crystal & space group & system & theory & result & experiment \\
\hline
orthorhombic B2 Be2 F1 La1 O6 & No. 31 & - & r2SCAN+rVV10 & V/N 8.6 Å³ per atom & - \\
Li2Rh3As & R-3m & - & DFT (r2SCAN) & V/N 15.2 Å³ per atom & - \\
B2AsP & I-42d & temperature: 300 & DFT (r2SCAN) & highest principal lattice thermal conductivity (LTC) at 300 K from an r2SCAN phonon BTE calculation 263.31 W/m·K; mean κ_lat at 300 K with no phonon–isotope scattering (r2SCAN phonon BTE) 274.22 W/m·K; relative weight of four-phonon processes in the scattering of heat-conducting phonons at 300 K (r2SCAN Boltzmann transport) 3.5 %; Λ at κ_cum/κL = 0.5 (r2SCAN phonon BTE, 300 K) 743.8 nm; κ_lat along the a axis at 300 K from the phonon Boltzmann equation in r2SCAN 262.88 W/m·K; component of the lattice thermal conductivity tensor along b at 300 K (DFT-r2SCAN, BTE) 262.88 W/m·K & - \\
tetragonal Nb6 Pb1 Te1 & No. 129 & - & linear response in r2SCAN & electron-phonon coupling constant 0.69 & - \\
HfP2O7 & P21/c & - & DFT (r2SCAN) & optical permittivity ε_opt 2.64; frequency of the lowest Γ-point optical mode 41 cm-1; highest optical phonon frequency for q → 0 including the nonanalytic term 1278 cm-1 & - \\
orthorhombic B4 Ti1 V3 & No. 25 & - & DFT (PBEsol) & V/N 9.2 Å³ per atom & - \\
monoclinic Bi1 O19 Sb7 & No. 7 & - & DFT (r2SCAN) & bulk elastic modulus 137 GPa & - \\
tetragonal tellurium(II) oxide (TeO) & No. 131 & - & DFT (r2SCAN) & crystallographic density Dx 6.34 g/cm3; decomposition energy ΔEd (compound minus competing phases) 594 meV atom⁻¹; cohesive energy 2.75 eV atom⁻¹; electronic DOS g(EF) 0.49 per eV per atom & TeO (amorphous): density = 5.68 g/cm³ \\